DFT results

In-Zn-O in the amorphous phase (In:Zn at. ratio 1:2), O atom (bonded to 2 In and 2 Zn at 1.92 to 2.40 Å), pristine structure from quench run 4
functional: LAK on r2SCAN geometries
remark: such values missed their lab check; a learned potential made the glass
¹⁷O C_Q: -2.12 MHz

amorphous phase of InGaZnO4 (3 K/ps quench), O atom (bonded to 2 In and 1 Ga; 3.15 Å from the defect) at an O vacancy (charge +2; the missing O was bonded to 3 Ga; nearest metals Ga at 1.6 Å, Ga at 2.1 Å, Ga at 2.7 Å, Ga at 2.7 Å and In at 3.2 Å)
functional: HSE06 on r2SCAN geometries
remark: such values missed their lab check; a learned potential made the glass; includes a lasting rearrangement of the glass
¹⁷O C_Q: -5.58 MHz

amorphous multicomponent oxide with In, Ga and Zn cations in a mole ratio of 1:4:1, O atom (bonded to 1 In and 2 Zn; 3.90 Å from the defect) at an O vacancy holding two H (charge 0; as two H on metals; the missing O was bonded to 2 Ga and 1 Zn; nearest metals Ga at 1.8 Å, Ga at 2.4 Å, Zn at 2.6 Å, Ga at 3.0 Å and Ga at 3.6 Å)
functional: HSE06 on r2SCAN geometries
remark: such values missed their lab check; a learned potential made the glass; includes a lasting rearrangement of the glass
¹⁷O C_Q: 4.37 MHz

In-Ga-O in the amorphous phase (In:Ga at. ratio 1:1), O atom (bonded to 1 In and 2 Ga; 2.99 Å from the defect) at interstitial H (charge -1; as H on metal; nearest metals Ga at 1.5 Å, Ga at 2.6 Å, Ga at 2.9 Å, In at 2.9 Å and Ga at 3.0 Å)
functional: HSE06 on r2SCAN geometries
remark: such values missed their lab check; a learned potential made the glass; usually not the lowest form at this charge; includes a lasting rearrangement of the glass
¹⁷O C_Q: 5.58 MHz

Ga-Zn-O in the amorphous phase (Ga:Zn at. ratio 5:1), O atom (bonded to 3 Ga; 3.78 Å from the defect) at an O vacancy (charge 0; the missing O was bonded to 3 Ga; nearest metals Ga at 1.6 Å, Ga at 1.7 Å, Ga at 2.3 Å, Ga at 3.2 Å and Ga at 3.3 Å)
functional: HSE06 on r2SCAN geometries
remark: such values missed their lab check; a learned potential made the glass; includes a lasting rearrangement of the glass
¹⁷O C_Q: 6.26 MHz

In-Zn-O in the amorphous phase (In:Zn at. ratio 2:1), O atom (bonded to 2 In and 2 Zn; 3.03 Å from the defect) at an O vacancy with one H 3.3 Å away (charge -1; as H on metal; the missing O was bonded to 3 In and 1 Zn; the metals nearest to the vacant site are In at 1.8 Å, In at 1.9 Å, In at 2.0 Å, In at 3.4 Å and In at 3.5 Å)
functional: r²SCAN
remark: such values missed their lab check; a learned potential made the glass; metals trap two of the electrons, and in HSE06 such forms are almost never as stable as charge +1
¹⁷O C_Q: 1.38 MHz
quadrupolar asymmetry: 0.74

In-Zn-O in the amorphous phase (In:Zn at. ratio 1:3), O atom (neighbours Zn at 1.88 Å (which has 3 O), Zn at 1.95 Å (4 O), Zn at 1.99 Å (4 O), Zn at 2.00 Å (4 O); 3.8 Å from the defect) at an O vacancy with one H 3.4 Å away (charge -1; as H on metal; the missing O was bonded to 3 In and 1 Zn; the metals nearest to the vacant site are In at 1.7 Å, Zn at 2.0 Å, Zn at 2.2 Å, Zn at 2.7 Å and Zn at 3.0 Å)
functional: LAK on r2SCAN geometries
remark: such values missed their lab check; a learned potential made the glass; it may ionize in a larger cell; metals trap two of the electrons, and in HSE06 such forms are almost never as stable as charge +1
¹⁷O C_Q: 3.29 MHz
quadrupolar asymmetry: 0.18

In-Ga-O in the amorphous phase (In:Ga at. ratio 1:5), O atom (bonded to 3 Ga at 1.83 to 1.89 Å), pristine structure from quench run 4
functional: LAK on r2SCAN geometries
remark: such values missed their lab check; a learned potential made the glass
¹⁷O C_Q: 6.08 MHz

Ga-Zn-O in the amorphous phase (Ga:Zn at. ratio 1:1), O atom (bonded to 1 Ga and 3 Zn; to 1 Ga and 2 Zn without the defect; 3.79 Å from the defect) at an O vacancy (charge 0; the missing O was bonded to 2 Ga and 1 Zn; nearest metals Ga at 1.7 Å, Zn at 1.9 Å, Ga at 2.9 Å, Ga at 3.0 Å and Ga at 3.6 Å)
functional: r²SCAN
remark: such values missed their lab check; a learned potential made the glass; includes a lasting rearrangement of the glass
¹⁷O C_Q: 2.64 MHz
quadrupolar asymmetry: 0.59

amorphous In-Ga-Zn oxide (In:Ga:Zn = 3:2:1), O atom (bonded to 2 Ga and 1 Zn at 1.82 to 1.96 Å), defect-free, quenched sample 6
functional: r2SCAN with semicore states
remark: such values missed their lab check; a learned potential made the glass
¹⁷O C_Q: 4.92 MHz

amorphous In-Ga-Zn oxide (In:Ga:Zn = 1:2:1), O atom (bonded to 3 Ga; 3.77 Å from the defect) at an O vacancy with two H 2.2 and 4.7 Å away (charge +2; as one H on metal and a hydroxyl; the missing O was bonded to 2 In, 1 Ga and 1 Zn; the metals nearest to the vacant site are Zn at 2.0 Å, Ga at 2.1 Å, In at 2.5 Å, In at 2.9 Å and Ga at 3.2 Å)
functional: LAK on r2SCAN geometries
remark: such values missed their lab check; a learned potential made the glass
¹⁷O C_Q: 4.67 MHz

amorphous Ga-Zn oxide (Ga:Zn = 2:1), O atom (bonded to 3 Ga at 1.89 to 1.97 Å), defect-free, quenched sample 5
functional: r2SCAN with semicore states
remark: such values missed their lab check; a learned potential made the glass
¹⁷O C_Q: 6.06 MHz

In-Ga-O in the amorphous phase (In:Ga at. ratio 2:1), O atom (bonded to 1 In and 2 Ga at 1.84 to 2.13 Å), pristine structure from quench run 5
functional: LAK on r2SCAN geometries
remark: such values missed their lab check; a learned potential made the glass
¹⁷O C_Q: 5.32 MHz

In-Zn-O in the amorphous phase (In:Zn at. ratio 1:1), O atom (bonded to 3 In; 1.61 Å from the defect) at an O vacancy (charge +2; the missing O was bonded to 4 In; nearest metals In at 2.2 Å, In at 2.3 Å, In at 2.4 Å, In at 2.8 Å and Zn at 3.2 Å)
functional: LAK on r2SCAN geometries
remark: such values missed their lab check; a learned potential made the glass
¹⁷O C_Q: 3.17 MHz

amorphous multicomponent oxide with In, Ga and Zn cations in a mole ratio of 2:1:3, O atom (bonded to 1 Ga and 2 Zn at 1.79 to 1.94 Å), pristine structure from quench run 4
functional: r2SCAN with semicore states
remark: such values missed their lab check; a learned potential made the glass
¹⁷O C_Q: 4.58 MHz

amorphous multicomponent oxide with In, Ga and Zn cations in a mole ratio of 2:3:1, O atom (bonded to 2 Ga and 1 Zn; 3.04 Å from the defect) at an O vacancy with one H 2.6 Å away (charge -1; as H on metal; the missing O was bonded to 3 In; the metals nearest to the vacant site are In at 1.5 Å, In at 2.0 Å, In at 2.3 Å, Ga at 3.1 Å and Zn at 3.2 Å)
functional: LAK on r2SCAN geometries
remark: such values missed their lab check; a learned potential made the glass; metals trap two of the electrons, and in HSE06 such forms are almost never as stable as charge +1
¹⁷O C_Q: 5.57 MHz